Calculated properties

Q: What does SOGGA give for orthorhombic CsTlCu2Br4 [I222]?
A: The average electron effective mass is 5.70 m₀.

Task: estimate the r²SCAN result for MgHg2Zn3Te6 [Pmm2] (at 1 GPa).
Answer: average electron effective mass 0.09 m₀

Task: estimate the r2SCAN+rVV10 result for monoclinic ordered GeSb2Se0.5Te3.5 [Pm] (remark: doubtful: the gap is so narrow that the bands may be inverted).
Answer: average electron effective mass 0.15 m₀

Task: estimate the GGA-PBEsol result for orthorhombic bismuth selenide ([010]–[001] shear strain: +0.75%).
Answer: average electron effective mass 0.19 m₀
Measurements on unstrained Bi2Se3 (R-3m) find an electron mass of 0.16 m_e (density-of-states, from transport, extrapolated to band edge).

Q: What does HSE06+D3 give for monoclinic C2H6Cd [P2_1/c] ([010]–[100] shear strain: +4.5%)?
A: The average electron effective mass is 0.92 m₀.

Q: What does r2SCAN+D3(BJ) give for orthorhombic N2O (nitrous oxide) [Pnma] (at 2 gigapascals)?
A: The average electron effective mass is 1.83 m₀.

Task: estimate the WC result for tetragonal HgPbS2 [P-4m2].
Answer: average electron effective mass 0.27 m₀

Q: What does GGA-PBEsol give for cubic LiHfCoGe [F-43m] (remark: doubtful)?
A: The average electron effective mass is 1.29 m₀.

Q: What does GGA-PBEsol give for rhombohedral NiZrO3 [R-3] (remark: doubtful)?
A: The average electron effective mass is 2.57 m₀.

Task: estimate the PBEsol+D3(BJ) result for hexagonal ordered AlTe0.5Se0.5 [P-6m2].
Answer: average electron effective mass 0.52 m₀

Q: What does GLLB-SC give for monoclinic ordered Mg0.5Cd0.25Zn0.25Te [Pm]?
A: The average electron effective mass is 0.14 m₀.

Q: What does MS2 give for hexagonal ordered AlSe0.5S0.5 [P-6m2]?
A: The average electron effective mass is 0.53 m₀.

Task: estimate the GGA-PBEsol result for cubic LiLuNiGe [F-43m].
Answer: average electron effective mass 0.55 m₀

Q: What does r2SCAN+D3(BJ) give for C18H8B2N4O4 [P-1] (at 1 GPa) (remark: doubtful: two programs disagree under rVV10)?
A: The average electron effective mass is 2.25 m₀.

Q: What does GGA-PBEsol give for double perovskite strontium yttrium tantalate (at 12 gigapascals)?
A: The average electron effective mass is 0.74 m₀.

Q: What does optB88-vdW give for Mg2ZnHgSSe3 [Pm] (at 1 GPa)?
A: The average electron effective mass is 0.12 m₀.

Task: estimate the GGA-PBEsol result for In4Al2P5As [P3m1] (+1.6% biaxial strain in the (0001) plane).
Answer: average electron effective mass 0.07 m₀

Q: What does TPSS give for tetragonal Sr4MgTe5 [I4/mmm]?
A: The average electron effective mass is 0.36 m₀.

Task: estimate the LDA result for C4H4Cl2HgN2O [P21/c] (at 6 GPa).
Answer: average electron effective mass 1.39 m₀

Task: estimate the GGA-PBEsol result for orthorhombic ordered Mg0.4Zn0.6S0.8Se0.2 [Imm2].
Answer: average electron effective mass 0.18 m₀

Q: What does LDA give for MgInF5 [C2/c]?
A: The average electron effective mass is 0.54 m₀.

Task: estimate the TASK result for orthorhombic LuTaO4 (lutetium tantalate) [Cmc2_1] (+3% strain along the [001] axis, no transverse cell relaxation).
Answer: average electron effective mass 1.51 m₀

Task: estimate the HSE12s result for CsNaBr2 [P4/nmm] (on the lattice of CsAgBr2).
Answer: average electron effective mass 0.36 m₀

Q: What does GGA-PBEsol give for Ba5BiAsO2 [Cm]?
A: The average electron effective mass is 0.72 m₀.

Q: What does r²SCAN give for rhombohedral Cs2Na2HgSb2 [R-3m]?
A: The average electron effective mass is 0.29 m₀.

Q: What does r2SCAN+D3(BJ) give for monoclinic C6H9N3S2 [P2_1] (+2.4% equibiaxial strain in (001), other strain components zero)?
A: The average electron effective mass is 2.84 m₀.

Q: What does GGA-PBEsol give for Cs2CuAuCl2Br4 [I4/mmm] (-3% uniaxial strain along [100])?
A: The average electron effective mass is 0.22 m₀.

Task: estimate the MGGAC result for tetragonal LiYO2 [P4/nmm] (cell parameters taken from LiBiO2).
Answer: average electron effective mass 0.61 m₀

Task: estimate the GGA-PBEsol result for triclinic ordered FeSbSe0.75S0.25 [P1] (at 10 gigapascals).
Answer: average electron effective mass 0.81 m₀

Q: What does MS2 give for tetragonal CO2 (carbon dioxide) [P4_2/mnm]?
A: The average electron effective mass is 0.71 m₀.

Task: estimate the GGA-PBEsol result for orthorhombic ordered Sc0.2Al0.8N [Immm] (-2.4% equibiaxial strain in (001)).
Answer: average electron effective mass 0.46 m₀

Q: What does LDA give for chalcopyrite copper aluminum diselenide (+3% equibiaxial strain in (100))?
A: The average electron effective mass is 0.11 m₀.